Calculated properties

wurtzite GaN in which Mg replaces 2.08% of the cations and O replaces 2.08% of the anions (cell relaxed to zero stress, single Ga47MgN47O SQS, all units switched together via the layered hexagonal phase) was studied in r2SCAN+rVV10, where its volume per cation at the transition state equals 22.21 Å3, its axial ratio c/a at the transition state equals 1.421 and its computed E_g (at the transition state) equals 1.9 eV.

Within r2SCAN+rVV10, Mg-doped m-Hf0.5Zr0.5O2 (P21/c), 3.12 cat% Mg, with 1.56% compensating O vacancies (zero pressure, one Zr16Hf15MgO63 SQS) is found to have an effective coordination number of O of 3.4 and a mean bond length around O of 2.131 Å.

cleavage of oxygen from surface-bound WOI3, with WI3 and O both staying adsorbed, on tetragonal WSi2(112) terminated by silicon was studied in harmonic transition-state theory on optB88-vdW//rev-vdW-DF2 (remark: the same calculation in rev-vdW-DF2 missed its lab check on barriers; the surface itself rearranges; the saddle has no imaginary mode on a rigid slab), where its log10 of the rate constant of the forward reaction in s⁻¹ at 200 °C equals 10.2, its log10 of the rate constant of the forward reaction in s⁻¹ at 300 °C equals 10.6, its log10 of the rate constant of the forward reaction in s⁻¹ at 400 °C equals 10.9 and its common logarithm of the rate constant of the back reaction in s⁻¹ per site, at 300 °C and unit coverages equals 2.6.

Au_Pt in free-standing monolayer 1T-PtSe2 was studied in rev-vdW-DF2, where its stable defect charge q (E_F = midgap) equals 0.00 e.

Within ωB97M-V//ωB97X-D3(BJ), gaseous In(C5Me5)Me⁻ (rearranged, anion of: methyl(pentamethylcyclopentadienyl)indium) (remark: a structure keeps a stray imaginary mode) is found to have a ground-state multiplicity of 1.

Ru–TMM bond scission on Ru(10-15) (Ru(TMM)(CO)2* → Ru(CO)2* + TMM*) (tmm: trimethylenemethane) was studied in r2SCAN+rVV10//rev-vdW-DF2 (remark: the same calculation in rev-vdW-DF2 missed its lab check; the saddle is mainly another motion than the bond's breaking), where its energy barrier for the surface reaction from the adsorbed initial state equals 0.30 eV.

Adsorbed atomic H on the (110) surface of Mo (Im-3m) (unreconstructed, with the step along [1-11], on the vicinal (5 4 -1) surface with terraces 11.5 Å wide, one H per 8.1 Å of step, with H at the step, bonded to 2 Mo of the step's edge and 1 Mo of the terrace) was studied in GGA-PBEsol (remark: not checked against measurements), where its ΔE vs. lowest-energy terrace site equals 0.05 eV.

Within B2GP-PLYP-D3(BJ)//ωB97X-D3(BJ), the dissociation of SiClBrI2 into SiClBrI and I in the gas phase (remark: not checked against measurements) is found to have a bond cleavage energy at 0 K of 2.93 eV.

Within transition-state theory on optB88-vdW//r2SCAN+rVV10, bis(ethylcyclopentadienyl)ruthenium adsorbed on a full inhibitor layer of tris(dimethylamino)(methyl)silane (bound by SiMe(NMe2)3 + H* → SiC5H15N2* + C2H7N; 1.4 per nm²) on a-SiO2 with a surface OH coverage of 4.1 per nm² (in-plane cell area 1.45 nm²) (remark: not checked against measurements; one patch of a glass that a learned potential made; the slab has a lower form; with estimated vibrations) is found to have an Arrhenius activation energy E_a,des for desorption of the intact molecule, T = 250 °C of 1.05 eV, a log10(k_des/s⁻¹) for molecular desorption at 150 °C of 5.7, a log10(k_des/s⁻¹) for molecular desorption at 250 °C of 8.1 and a log10(k_des/s⁻¹) for molecular desorption at 350 °C of 9.7.

Within ωB97X-D3(BJ), gaseous WHCl2⁻ (quintet, anion of: dichlorohydridotungsten) is found to have a harmonic wavenumber of normal mode 1 of 6 in order of increasing frequency of 65 cm-1, a harmonic wavenumber of normal mode 2 of 6 in order of increasing frequency of 176 cm-1, a harmonic wavenumber of normal mode 3 of 6 in order of increasing frequency of 290 cm-1, a harmonic wavenumber of normal mode 4 of 6 in order of increasing frequency of 302 cm-1, a harmonic wavenumber of normal mode 5 of 6 in order of increasing frequency of 323 cm-1 and a harmonic wavenumber of normal mode 6 of 6 in order of increasing frequency of 1861 cm-1.

Within B2GP-PLYP-D3(BJ)//ωB97X-D3(BJ), the gas-phase electron-impact dissociative ionization IrF3(OH) + e⁻ → OH⁺ + IrF3 + 2e⁻ (remark: not checked against measurements) is found to have a thermodynamic threshold (T = 0 K) of 16.18 eV.

Within RPBE//rev-vdW-DF2, the (100) surface of RhSi (Pnma) (outer planes as cut: Rh2/Si/Si/Rh2 at depths of 0.0/1.0/1.8/2.8 Å, axes: 5.6 × 3.1 × 6.4 Å) (remark: not checked against measurements) is found to have a surface energy per unit area (at mid-range chemical potentials) of 2.4 J/m^2.

CO adsorbed on hydroxylated m-ZrO2(-111), 4.5 bridging OH nm⁻² (adsorbed as the whole molecule, 0.75 per square nanometre) was studied in ωB97M-V//r2SCAN+rVV10 (remark: not checked against measurements), where its adsorption energy, defined as E(adsorbate/surface) − E(surface) − E(free adsorbate) equals -0.47 eV.

the dissociation of InBr3(CO) into InBr2(CO) and Br in the gas phase was studied in B2GP-PLYP-D3(BJ)//ωB97X-D3(BJ) (remark: not checked against measurements), where its bond cleavage energy at 0 K equals 3.26 eV.

An In atom (bonded to 6 O at 2.10 to 2.51 Å) in low-density non-crystalline InGaZnO4 (mass density 5.24 g/cm³) (non-defective cell, melt-quench realization 2) was studied in r2SCAN meta-GGA (remark: such values missed their lab check, which had only other elements; a learned potential made the glass), where its quadrupole coupling constant C_Q of ¹¹⁵In equals 177 MHz and its asymmetry η_Q of the quadrupole coupling tensor equals 0.76.

Within r2SCAN on r2SCAN+rVV10 geometries, a surface Ru atom (bonded to 6 Al and 4 Ru, and to O of the adsorbate; level with the adsorbate-free surface's top heavy atom) beside intact adsorbed CF3COOH on pristine RuAl (110) facet (coverage 1.00 × 10¹⁴ cm⁻²) is found to have an initial-state Bader charge of Ru (no core hole) of -1.52 e and a Bader charge of Ru with the core hole (hole charge included) of -1.39 e.